Compound	Symmetry	System	Theory	Remark	Result
K2SmP2S7	C2	-	r²SCAN+rVV10 and r²SCAN	-	C11 61.2 GPa; C12 12.7 GPa; C13 7.0 GPa; C22 52.7 GPa; C23 8.7 GPa; C33 29.4 GPa
CaMg2BiAs	P3m1	-	r²SCAN+rVV10	-	square root of the c-axis mean-square displacement (MSD) of Ca at 298 K 0.106 Å; r.m.s. amplitude of thermal vibration of Ca transverse to the c-axis at T = 298 K 0.112 Å; square root of the c-axis mean-square displacement (MSD) of Mg at 298 K 0.108 Å; r.m.s. amplitude of thermal vibration of Mg transverse to the c-axis at T = 298 K 0.108 Å; square root of the c-axis mean-square displacement (MSD) of Bi at 298 K 0.096 Å; r.m.s. amplitude of thermal vibration of Bi transverse to the c-axis at T = 298 K 0.101 Å
SmMnSbO	P4/nmm, tetragonal	at a temperature of 300 K	r2SCAN	-	median group velocity vg of the heat carriers in the most thermally resistive direction 1.5 km/s; median lifetime of heat-carrying phonons along the direction of lowest thermal conductivity 45 ps
Rh3VS4	P-43m	-	r2SCAN	may be too low, without LO-TO splitting	phonon cutoff frequency 451 cm^-1
Ir2Si	Pnma, orthorhombic	-	PBEsol+SOC	-	root-mean-square Fermi velocity 0.28 ×10⁶ m/s; ω_log 16 meV; root-mean-square phonon energy ħω_2 weighted by electron–phonon coupling 19 meV; λ⟨ω²⟩ 160 meV²; λ-weighted median phonon energy 14 meV; phonon cutoff energy 50 meV
NiGaV3Se8	R3m	at 300 K	r2SCAN	-	cubic anharmonic force as a percentage of the harmonic force at classical thermal displacements 18; percent of heat-carrying phonon scattering due to four-phonon processes 6; percentage of κ_lat carried by phonon coherences 5
BiAs2S4	P1	-	HSE06+SOC	-	relaxation-time-normalized electrical conductivity of the undoped crystal along its most conductive axis at 900 K 0.0023 ×10¹⁸ per Ω m s; undoped σ/τ along the second-best conducting axis at 900 K 0.0015 ×10¹⁸ per Ω m s; σ3/τ (undoped, 900 K) 0.00095 ×10¹⁸ per Ω m s
Rb2CrO4	Pnma, orthorhombic	-	r2SCAN	-	√⟨u_a²⟩ of Rb at 298 K 0.134 Å; rms displacement u_rms of Rb along [010] at T = 298 K 0.149 Å; square root of the c-axis mean-square displacement (MSD) of Rb at 298 K 0.146 Å; √⟨u_a²⟩ of Cr at 298 K 0.109 Å; rms displacement u_rms of Cr along [010] at T = 298 K 0.117 Å; square root of the c-axis mean-square displacement (MSD) of Cr at 298 K 0.112 Å
Nd2O2(O2)	C2/m, monoclinic	-	r2SCAN	-	root-mean-square displacement of Nd along one axis at 298 K 0.065 Å; root-mean-square displacement of O along one axis at 298 K 0.081 Å
Pr3Si2O7Cl3	P21, monoclinic	at a temperature of 300 K	r2SCAN	-	cubic anharmonic force as a percentage of the harmonic force at classical thermal displacements 14; percent of heat-carrying phonon scattering due to four-phonon processes 7; percentage of κ_lat carried by phonon coherences 21
C12H14CuN4O5	C2, monoclinic	-	r²SCAN+rVV10	-	lattice vibrational free energy at 50 K 204 meV atom⁻¹; lattice vibrational free energy at 100 K 203 meV atom⁻¹; lattice vibrational free energy at 200 K 197 meV atom⁻¹; lattice vibrational free energy at 298 K 188 meV atom⁻¹; lattice vibrational free energy at 600 K 140 meV atom⁻¹; lattice vibrational free energy at 1000 K 39 meV atom⁻¹
BaTiF6	R-3m, rhombohedral	-	r2SCAN	has imaginary modes	high-frequency dielectric constant 2.53; refractive index 1.59; optical birefringence 0.042; optical reflectivity at photon energies below Eg 0.052; high-frequency polarizability α∞ 9.22 Å³ per formula unit; maximum polar-mode LO frequency ωLO 686 cm^-1